Computed values

We ran r2SCAN on Sn (I41/amd, #141) (A5 (β-Sn) structure, shear system (010)[100], other stress components free to relax) and found that its true shear stress τ at γ = 1.4% is 0.42 GPa, its true shear stress τ at γ = 3.5% is 1.05 GPa, its true shear stress τ at γ = 7% is 1.99 GPa, its true shear stress τ at γ = 10.5% is 2.73 GPa, its true shear stress τ at γ = 12.2% is 2.97 GPa and its true shear stress τ at γ = 14% is 3.13 GPa.

We ran r2SCAN on ordered Si-for-Ga substitution (1 per 8 Ga sites) in As1 Ga1 (F-43m, #216) (electrically neutral F-43m cell of Ga7SiAs8, shear loading along [11-2] on (111), fully relaxed apart from the imposed shear) and found that its true shear stress τ at γ = 21% is 3.86 GPa, its true shear stress τ at γ = 24.5% is 4.42 GPa, its true shear stress τ at γ = 28% is 4.86 GPa, its true shear stress τ at γ = 31.5% is 5.17 GPa, its true shear stress τ at γ = 35% is 5.42 GPa and its true shear stress τ at γ = 38.5% is 5.60 GPa.

We ran r2SCAN on Pd (Fm-3m) (in shear on (111) along [-1-12], other stresses relaxed) (remark: a lower, probably false magnetic state was set aside; past the first instability in r2SCAN) and found that its true shear stress τ at γ = 23.6% is 6.36 GPa, its true shear stress τ at γ = 24.5% is 6.42 GPa, its true shear stress τ at γ = 25.4% is 6.47 GPa, its true shear stress τ at γ = 26.2% is 6.49 GPa, its true shear stress τ at γ = 28% is 6.47 GPa and its true shear stress τ at γ = 31.5% is 6.27 GPa.

We ran r2SCAN on Pd2 Si1 (P-62m, #189) (Fe2P-type, (01-10)[0001] shear, other stress components relaxed) (remark: past the first instability in r2SCAN) and found that its true shear stress τ at γ = 10.5% is 9.88 GPa, its true shear stress τ at γ = 14% is 12.2 GPa, its true shear stress τ at γ = 15.8% is 12.8 GPa, its true shear stress τ at γ = 16.7% is 12.9 GPa, its true shear stress τ at γ = 17.5% is 12.8 GPa and its true shear stress τ at γ = 17.9% is 11.5 GPa.